First-principles data

[r2SCAN molecular dynamics] uncovered Pt(111) substrate, one impact of a neutral 6.8 eV Xe atom, θi = 30° from the normal, impact parameters b1 = 1.91 Å and b2 = 0.58 Å (both top-layer Pt), Ts = 0 K, depth = 0 at the topmost host atom, negative above (remark: one trajectory, not a mean): kinetic energy of the projectile (at 1.3 fs) = 6.86 eV, kinetic energy of the projectile (at 24 fs) = 6.91 eV, kinetic energy of the projectile (at 44.4 fs) = 6.91 eV, kinetic energy of the projectile (at 64.9 fs) = 6.59 eV, kinetic energy of the projectile (at 86.6 fs) = 5.05 eV, kinetic energy of the projectile (at 119.7 fs) = 1.50 eV
[r2SCAN molecular dynamics] uncovered W(100) substrate, one impact of a neutral 8 eV He atom, perpendicular impact on a slab at 0 K, lateral offsets of 0.55 Å from an uppermost W and 1.49 Å from W lying 1.5 Å below the top, depth positive below the highest host atom (remark: one trajectory, not a mean): kinetic energy of the projectile (at 0.7 fs) = 7.97 eV, kinetic energy of the projectile (at 4 fs) = 7.90 eV, kinetic energy of the projectile (at 7.3 fs) = 7.74 eV, kinetic energy of the projectile (at 10.7 fs) = 6.72 eV, kinetic energy of the projectile (at 14.4 fs) = 1.11 eV, kinetic energy of the projectile (at 16.5 fs) = 4.64 eV